Simulation summary

- FeGa (P6/mmm): r2SCAN modulus of rigidity 72 GPa, Young's modulus E 179 GPa
- La3Si2O (Cmmm): r2SCAN+rVV10 modulus of rigidity 45 GPa, Young's modulus E 115 GPa
- SrGaAsO (Cmcm): r2SCAN+rVV10 modulus of rigidity 47 GPa, Young's modulus E 112 GPa
- Ti2TaTl (Cmcm): r2SCAN modulus of rigidity 54 GPa, Young's modulus E 143 GPa
- Pd3Cu3Ga2 (Pmmm): r2SCAN modulus of rigidity 59 GPa, Young's modulus E 157 GPa
- CdC6O4N10H8 (C2/c): r2SCAN+rVV10 modulus of rigidity 8 GPa, Young's modulus E 21 GPa
- ScCo3Al2 (P-3m1): r2SCAN modulus of rigidity 96 GPa, Young's modulus E 231 GPa
- Cd31RuO16Te16 (C2): r2SCAN modulus of rigidity 15 GPa, Young's modulus E 41 GPa
- Ti10O13 (C2/m): PBEsol modulus of rigidity 116 GPa, Young's modulus E 298 GPa
- A15 V3Ge (Pm-3n): r2SCAN modulus of rigidity 67 GPa, Young's modulus E 181 GPa
- orthorhombic thulium orthochromite: r2SCAN+U modulus of rigidity 110 GPa, Young's modulus E 282 GPa
- La4Zn3O9 (P21/c): r2SCAN modulus of rigidity 38 GPa, Young's modulus E 101 GPa